Calculated properties

Within HSE03, a (100)-oriented surface of LaNb2Al4 [I4/mmm] (14.0 Å thick layer) is found to have a near-Fermi-level density of states (DOS, window half-width ≈ 0.2 eV) of 0.560 states/eV per atom.